{"compound": "Br2Cs2I2Mg", "space_group": "I4/mmm", "method": "DFT-HSE06", "calculated minimum direct band gap [eV]": 4.26}
{"compound": "O6OsRe", "space_group": "P4/mmm", "method": "DFT-r2SCAN", "calculated minimum direct band gap [eV]": 0.07}
{"compound": "Ba3Ga2N4", "space_group": "Pnna", "method": "DFT-r2SCAN", "calculated minimum direct band gap [eV]": 2.15}
{"compound": "YAgS2", "space_group": "P-3m1", "method": "r²SCAN+rVV10", "calculated minimum direct band gap [eV]": 1.87}
{"compound": "stibioclaudetite (AsO3Sb)", "method": "HSE06+D3", "calculated minimum direct band gap [eV]": 3.46, "calculated band gap in the presence of spin-orbit coupling [eV]": 3.45, "mass per unit volume [g/cm^3]": 5.09, "energy above the lowest-energy combination of other phases [meV per atom]": 33}
{"compound": "SrPtH4", "space_group": "P4/mmm", "method": "DFT-HSE06", "calculated minimum direct band gap [eV]": 1.05}
{"compound": "ordered In0.25Al0.75P", "space_group": "R3m", "method": "DFT-HSE06", "calculated minimum direct band gap [eV]": 2.83}
{"compound": "Ag2CdRb4Te4", "space_group": "Amm2", "method": "DFT-HSE06", "calculated minimum direct band gap [eV]": 1.43, "calculated band gap in the presence of spin-orbit coupling [eV]": 1.17}
{"compound": "H2Li2NaP", "space_group": "Pmc21", "method": "r²SCAN+rVV10", "calculated minimum direct band gap [eV]": 2.61}
{"compound": "GeNiS", "space_group": "Pca21", "method": "DFT-HSE06", "calculated minimum direct band gap [eV]": 0.57}
{"compound": "As2CdSr2", "space_group": "Cmc21", "method": "DFT-HSE06", "calculated minimum direct band gap [eV]": 1.25}
{"compound": "Se4SnSr3", "space_group": "R3m", "method": "DFT-HSE06", "calculated minimum direct band gap [eV]": 1.21}
{"compound": "B2S3", "space_group": "P21/c", "method": "DFT-HSE06", "calculated minimum direct band gap [eV]": 3.27}
{"compound": "B2BaO6Si", "space_group": "R-3", "method": "DFT-HSE06", "calculated minimum direct band gap [eV]": 6.74, "mass per unit volume [g/cm^3]": 4.26, "energy above the lowest-energy combination of other phases [meV per atom]": 112}
{"compound": "Au2HgI4", "space_group": "C222", "method": "DFT-HSE06", "calculated minimum direct band gap [eV]": 1.62}
{"compound": "BaSrPb", "space_group": "Pnma", "method": "DFT-HSE06", "calculated minimum direct band gap [eV]": 0.46, "mass per unit volume [g/cm^3]": 5.61, "energy above the lowest-energy combination of other phases [meV per atom]": -20}